[HSE06 on r²SCAN geometries] a-InGaZnO4 cooled at a rate of 270 × 10¹² K/s, In atom (bonded to 5 O; 3.91 Å from the defect) at an O vacancy holding one H (charge -1; as H on metal; the missing O was bonded to 1 In, 1 Ga and 1 Zn; nearest metals Zn at 1.5 Å, Ga at 2.0 Å, In at 2.8 Å, In at 3.2 Å and Ga at 3.3 Å) (remark: such values missed their lab check, which had only other elements; a learned potential made the glass; it may ionize in a larger cell; metals trap two of the electrons, and in HSE06 such forms are almost never as stable as charge +1): quadrupole coupling C_Q of ¹¹⁵In = -264 MHz